Calculated properties

NiPtGa (P6₃/mmc) | r2SCAN | reflectivity for light of wavelength 450 nm: 52 % | reflectivity for light of wavelength 550 nm: 58 % | reflectivity for light of wavelength 633 nm: 57 % | reflectivity for light of wavelength 650 nm: 57 %
Y₃Ru₂Pt (P4/mmm) | r2SCAN | reflectivity for light of wavelength 450 nm: 43 % | reflectivity for light of wavelength 550 nm: 45 % | reflectivity for light of wavelength 633 nm: 57 % | reflectivity for light of wavelength 650 nm: 58 %
Y₃AsSe₂ (Immm) | r2SCAN | reflectivity for light of wavelength 450 nm: 18 % | reflectivity for light of wavelength 550 nm: 8 % | reflectivity for light of wavelength 633 nm: 25 % | reflectivity for light of wavelength 650 nm: 35 %
HoRh₂Si₂ (I4/mmm) | r2SCAN | reflectivity for light of wavelength 450 nm: 42 % | reflectivity for light of wavelength 550 nm: 55 % | reflectivity for light of wavelength 633 nm: 57 % | reflectivity for light of wavelength 650 nm: 58 %
ScNb₂B₄ (Immm) | r2SCAN | reflectivity for light of wavelength 450 nm: 49 % | reflectivity for light of wavelength 550 nm: 47 % | reflectivity for light of wavelength 633 nm: 48 % | reflectivity for light of wavelength 650 nm: 48 %
NbV₂Mo (Pmma) | r2SCAN | reflectivity for light of wavelength 450 nm: 56 % | reflectivity for light of wavelength 550 nm: 59 % | reflectivity for light of wavelength 633 nm: 62 % | reflectivity for light of wavelength 650 nm: 63 %
Ta₆NbW (Cmmm) | r2SCAN | reflectivity for light of wavelength 450 nm: 46 % | reflectivity for light of wavelength 550 nm: 42 % | reflectivity for light of wavelength 633 nm: 47 % | reflectivity for light of wavelength 650 nm: 49 %
Ru₂Ir (Pnma) | r2SCAN | reflectivity for light of wavelength 450 nm: 73 % | reflectivity for light of wavelength 550 nm: 69 % | reflectivity for light of wavelength 633 nm: 65 % | reflectivity for light of wavelength 650 nm: 64 %
L12 Pt3Ga (Pm-3m) | r2SCAN | reflectivity for light of wavelength 450 nm: 68 % | reflectivity for light of wavelength 550 nm: 64 % | reflectivity for light of wavelength 633 nm: 63 % | reflectivity for light of wavelength 650 nm: 62 %
BaPdCuP₂ (I4̄m2) | r2SCAN | reflectivity for light of wavelength 450 nm: 42 % | reflectivity for light of wavelength 550 nm: 40 % | reflectivity for light of wavelength 633 nm: 41 % | reflectivity for light of wavelength 650 nm: 41 %
HfTiV4 (F-43m) | r2SCAN | reflectivity for light of wavelength 450 nm: 56 % | reflectivity for light of wavelength 550 nm: 60 % | reflectivity for light of wavelength 633 nm: 62 % | reflectivity for light of wavelength 650 nm: 62 %
Ag₅Br₄Cl₂ (C2/m) | r2SCAN+rVV10 | reflectivity for light of wavelength 450 nm: 12 % | reflectivity for light of wavelength 550 nm: 10 % | reflectivity for light of wavelength 633 nm: 9 % | reflectivity for light of wavelength 650 nm: 8 %
Sr2PtCu3 (Pmm2) | r2SCAN | reflectivity for light of wavelength 450 nm: 47 % | reflectivity for light of wavelength 550 nm: 45 % | reflectivity for light of wavelength 633 nm: 46 % | reflectivity for light of wavelength 650 nm: 46 %
Bi₃Sb (Pmm2) | r2SCAN+rVV10 | reflectivity for light of wavelength 450 nm: 81 % | reflectivity for light of wavelength 550 nm: 80 % | reflectivity for light of wavelength 633 nm: 78 % | reflectivity for light of wavelength 650 nm: 77 %
YPdPtAl (P-3m1) | r2SCAN | reflectivity for light of wavelength 450 nm: 40 % | reflectivity for light of wavelength 550 nm: 48 % | reflectivity for light of wavelength 633 nm: 61 % | reflectivity for light of wavelength 650 nm: 63 %
Ba₄Au (Pm3̄m) | r2SCAN | reflectivity for light of wavelength 450 nm: 54 % | reflectivity for light of wavelength 550 nm: 60 % | reflectivity for light of wavelength 633 nm: 67 % | reflectivity for light of wavelength 650 nm: 66 %
MgNi₃Si₂ (P6₃/mmc) | r2SCAN | reflectivity for light of wavelength 450 nm: 48 % | reflectivity for light of wavelength 550 nm: 50 % | reflectivity for light of wavelength 633 nm: 55 % | reflectivity for light of wavelength 650 nm: 56 %
ordered Ba₀.₅Sr₀.₅Al₂ (Imm2) | r2SCAN | reflectivity for light of wavelength 450 nm: 62 % | reflectivity for light of wavelength 550 nm: 61 % | reflectivity for light of wavelength 633 nm: 57 % | reflectivity for light of wavelength 650 nm: 57 %
Hg2TeSe (I-42d) | r2SCAN+rVV10 | reflectivity for light of wavelength 450 nm: 32 % | reflectivity for light of wavelength 550 nm: 37 % | reflectivity for light of wavelength 633 nm: 39 % | reflectivity for light of wavelength 650 nm: 38 %
TiCoRhSi (F4̄3m) | r2SCAN | reflectivity for light of wavelength 450 nm: 51 % | reflectivity for light of wavelength 550 nm: 48 % | reflectivity for light of wavelength 633 nm: 47 % | reflectivity for light of wavelength 650 nm: 47 %
Co₂PtTe₆ (P3̄1m) | r2SCAN+rVV10 | reflectivity for light of wavelength 450 nm: 54 % | reflectivity for light of wavelength 550 nm: 56 % | reflectivity for light of wavelength 633 nm: 52 % | reflectivity for light of wavelength 650 nm: 52 %
ordered Sr₀.₅Ca₀.₅Au₂Sn (R3̄m) | r2SCAN | reflectivity for light of wavelength 450 nm: 56 % | reflectivity for light of wavelength 550 nm: 73 % | reflectivity for light of wavelength 633 nm: 75 % | reflectivity for light of wavelength 650 nm: 75 %
Ti3VRu2 (P4/mmm) | r2SCAN | reflectivity for light of wavelength 450 nm: 56 % | reflectivity for light of wavelength 550 nm: 58 % | reflectivity for light of wavelength 633 nm: 57 % | reflectivity for light of wavelength 650 nm: 56 %
LaSnSi (Cmcm) | r2SCAN | reflectivity for light of wavelength 450 nm: 47 % | reflectivity for light of wavelength 550 nm: 51 % | reflectivity for light of wavelength 633 nm: 56 % | reflectivity for light of wavelength 650 nm: 57 %